First-principles data

| Formula | System | Functional | Remark | Al-I distance in the transition state (breaking bond) [Å] | Magnitude of the transition state's imaginary frequency (rigid slab) [cm-1] | Net Bader charge on the adsorbate in the transition state [e] | Zero-point correction to the forward barrier [eV] |
|---|---|---|---|---|---|---|---|
| reaction Al(N(CH3)2)I* → Al(N(CH3)2)* + I* on Al/Cu-terminated θ-CuAl2(101) | - | rev-vdW-DF2 | the surface itself rearranges | 3.17 | 29 | -0.48 | -0.02 |
| the reaction Al(acac)I2* → Al(acac)I* + I* on Al/Ir-terminated IrAl(110) | acac: acetylacetonate | rev-vdW-DF2 | - | 3.13 | 35 | -0.70 | -0.01 |